crystal  space group  system  method  calculated Eg,surf [eV]
NiV2Te2O10  P-1, triclinic  (101) facet, a half-occupied layer of Te termination above O  r²SCAN+U  2.16
CaWO4  P2/c, monoclinic  (010) facet, 2 O termination above Ca  DFT-r2SCAN  3.86
Na2CdCl4  Pbam, orthorhombic  (010) facet, Cl termination above Na  DFT-r2SCAN  4.39
Cu2GeO3  Cc, monoclinic  (010) facet, O termination above Cu  DFT-r2SCAN  0.34
V2Te2O9  Fdd2  (110) surface, ending in O over O, O, Te, VO, TeO, VO3 and 2 O  DFT-r2SCAN  1.89
ordered Ga0.5Al0.5F3  R-3, rhombohedral  (01-12) facet, F termination above 2 F  DFT-r2SCAN  5.01
Sr6ScGa(BO3)6  R-3, rhombohedral  (31-42) facet, 2 O termination above Sr2B3O4  DFT-r2SCAN  2.71
Tl5Se2I  I4/mcm, tetragonal  (101) facet, a half-occupied layer of Tl termination above Se  r²SCAN+rVV10  0.91